DFT results

(100)-oriented Ga1 Nb1 O4 surface [I-4m2], film 3.8 angstroms in thickness / SevenNet-0 (machine-learned potential) / E_surf: 0.45 J/m^2
(11-20)-oriented Au2 Ba1 surface [P6/mmm], film 9.6 angstroms in thickness / DFT-PBEsol / E_surf: 0.73 J/m^2
Mg3Au [P63/mmc], (0001) surface, 4.2 Å film / DFT-PBE (remark: doubtful: it includes the strain energy of another functional's geometry) / E_surf: 0.82 J/m^2
wurtzite GaP [P63mc], (10-10) surface, 10.0 Å film / DFT-PBE (remark: doubtful: it includes the strain energy of another functional's geometry) / E_surf: 0.63 J/m^2; vs experimental value: GaP (zinc-blende, F-43m): surface energy 1.9 J/m² ((110) face)
BaCa2F6 [P-3m1], (10-10) surface, 14.0 Å film / SevenNet-l3i5 (machine-learned potential) / E_surf: 0.49 J/m^2
Al3P2As [Imm2], (010) surface, 5.9 Å film / DFT-PBEsol / E_surf: 1.03 J/m^2
(100)-oriented Mo1 Si6 W2 surface [C2/m], film 15.6 angstroms in thickness / DFT-PBEsol / E_surf: 2.77 J/m^2
LuTaO4 [P2/c], (001) surface, 10.5 Å film / PBE+rVV10L (remark: doubtful: it includes the strain energy of another functional's geometry) / E_surf: 1.53 J/m^2
(100)-oriented Ge3 La1 Rh1 surface [I4mm], film 4.5 angstroms in thickness / DFT-r2SCAN (remark: doubtful: it includes the strain energy of another functional's geometry) / E_surf: 1.09 J/m^2
SiO2 [P21], (100) surface, 4.4 Å film / PET-OMAD-S+D3(BJ) (machine-learned potential) / E_surf: 0.69 J/m^2; vs experimental value: SiO2 (amorphous): mean surface energy 0.26 J/m² (296 K, total surface energy (enthalpy), heat of solution)
(010)-oriented Ag1 In1 Sn1 surface [Cm], film 6.4 angstroms in thickness / PET-OMat-S (machine-learned potential) / E_surf: 0.42 J/m^2
(11-20)-oriented Co1 Cu1 surface [P-6m2], film 4.9 angstroms in thickness / DFT-PBEsol / E_surf: 2.33 J/m^2